Computed values

r2SCAN+rVV10 gives a surface O atom (bonded to Si, and to W of the adsorbate; 0.3 Å below the adsorbate-free surface's top heavy atom) beside the adsorbed product of the step O-WCl4* + AlMe3 → O-WMeCl3* + AlMe2Cl (earlier: WCl5 binds at O-H and loses Cl as HCl) on α-cristobalite SiO2(101) surface with 4.9 single silanol groups per nm² (surface coverage 0.61 nm⁻²) (remark: the product may have lower forms) a d_O-Si of 1.65 angstrom and a bond length between surface O and adsorbate W of 1.85 angstrom.

B3LYP-D4/C-PCM predicts that H3O⁺-mediated Ti–O bond hydrolysis in Ti(OH)F2–OTi(OH)3 (TiO2 cluster model) in aqueous solution (3 more waters included explicitly, 1 mol dm⁻³ etchant, proceeds by hydrolysis) (remark: this method missed its lab check; the metal has fewer neighbors than in many solids, so may react far more easily than its film; the metal may hold too few waters; ωB97M-V's barriers on metals are below measured ones; forms with a further bridge, which can be much lower, were left out) has a G(top) − G(bottom) at 25 °C for the two points that set the ωB97M-V barrier of 38.6 kJ/mol.

r2SCAN-D4//ωB97X-D3(BJ) predicts that gaseous Cu(nacnac)(SMe2) (name: (dimethyl sulfide)(N,N'-dimethyl-2,4-pentanediiminato)copper) (remark: not checked against measurements) has an IP_vert of 6.07 eV and an ionization energy (adiabatic) of 5.97 eV.

r2SCAN gives a Zn atom (bonded to 5 O; 2.80 Å from the defect) at an O vacancy holding two H (charge +2; as one H on metal and a hydroxyl; the missing O was bonded to 2 In and 2 Zn; nearest metals In at 1.9 Å, Zn at 2.1 Å, Zn at 2.2 Å, Ga at 3.1 Å and In at 3.2 Å) in amorphous indium gallium zinc oxide with an atomic ratio of In:Ga:Zn = 1:1:4 (remark: not checked against measurements; a learned potential made the glass; without the cell's charged background, about 0.2 eV higher per unit of positive charge; with the core hole its sign may differ) a Zn 1s BE shift (initial state only) vs. mean Zn BE of the defect-free film of -0.09 eV and a Zn 1s binding energy shift in the initial-state approximation, relative to the same atom without the defect of 0.48 eV.